DFT results

When the (001) HfO₄Sn surface [P2₁/c, No. 14] (film 10.7 angstroms in thickness) is calculated with DFT (LDA) (remark: doubtful: it includes the strain energy of another functional's geometry), the surface energy σ is 1.77 J/m2.
We ran DFT (PBEsol) on the (001) surface of LiCu2F5 [Cmcm] (14.6 Å film) and found that its surface energy σ is 0.30 J/m2.
We ran DFT (PBE) on the (010) BaH₂ surface [Pnma, No. 62] (film 10.3 angstroms in thickness) (remark: doubtful: it includes the strain energy of another functional's geometry) and found that its surface energy σ is 0.45 J/m2.
When the (010) As₂BaGa₂ surface [P2₁/c, No. 14] (film 20.2 angstroms in thickness) is calculated with optB88-vdW (remark: doubtful: it includes the strain energy of another functional's geometry), the surface energy σ is 0.91 J/m2.
When the (010) Cu₂S₃Sn surface [Cc, No. 9] (film 16.9 angstroms in thickness) is calculated with PET-OMat-S (machine-learned potential), the surface energy σ is 0.40 J/m2.
We ran DFT (PBEsol) on the (100) surface of CsCuO [Cmcm] (11.8 Å film) and found that its surface energy σ is 0.21 J/m2.
When the (001) orthorhombic Fe₂N surface (film 7.1 angstroms in thickness) is calculated with DFT (PBEsol) (remark: doubtful: it includes the strain energy of another functional's geometry), the surface energy σ is 2.17 J/m2.
We ran DFT (LDA) on the (010) C₃NbTaV surface [Imm2, No. 44] (film 8.7 angstroms in thickness) (remark: doubtful: it includes the strain energy of another functional's geometry) and found that its surface energy σ is 1.86 J/m2.